Calculated properties

r2SCAN gives Re on the Ta site in Ta2O5 [#65] (1 in 8) (remark: doubtful: differences from other cells or methods may come from unequal k-meshes, smearings or other settings) a highest spin moment of any atom of 0.966 μ_B. HSE06 predicts that a neutral S antisite on the Cu site in CsCuS [#63] (36-atom cell) has a highest spin moment of any atom of 0.228 μ_B. PBEsol+SOC gives a neutral H interstitial in BaZrSiO5 [C2/c] (32-atom cell) (remark: doubtful: differences from other cells or methods may come from unequal k-meshes, smearings or other settings) a highest spin moment of any atom of 0.287 μ_B. LDA gives MgMn2P2O8F2 [#2] a highest spin moment of any atom of 3.541 μ_B. BEEF-vdW predicts that BaSrV4Mo2O16 [C2/m] has a highest spin moment of any atom of 1.252 μ_B. PBEsol gives H4CoO2Br2 [#12] a highest spin moment of any atom of 2.426 μ_B. HLE17 predicts that Rb2LiCrBr6 [#164] has a highest spin moment of any atom of 3.359 μ_B. PBEsol gives a neutral W-site vacancy (site 2 of 3) in Ti2W3C2N3 [#156] (40-atom cell) a highest spin moment of any atom of 0.000 μ_B. HSE06 gives a (100) film of MnPd2Ga (about 8 Å thick ({110} on the underlying tetragonal axes), with Cd for the outermost Ga) a highest spin moment of any atom of 4.507 μ_B. r2SCAN+rVV10 gives AgMnBr3 [#12] a highest spin moment of any atom of 4.626 μ_B. r2SCAN predicts that Hf2WTiO8 [#71] has a highest spin moment of any atom of 0.938 μ_B. HSE06 predicts that a slab model of the (100) surface of MnGe4Se5 (about 9 Å thick, with Pb for the outermost Ge) has a highest spin moment of any atom of 4.470 μ_B. WC gives a slab model of the (001) surface of CeSbTe (about 9 Å thick, with Se for the outermost Te) a highest spin moment of any atom of 0.661 μ_B. LDA gives NaGdSe2 [#166] a highest spin moment of any atom of 6.903 μ_B. HISS predicts that Mn3Cu3Se8 [#166] has a highest spin moment of any atom of 3.862 μ_B. HSE06 predicts that the (100) BaVNiAs2 surface [#119] (4.0 Å film) has a highest spin moment of any atom of 1.601 μ_B.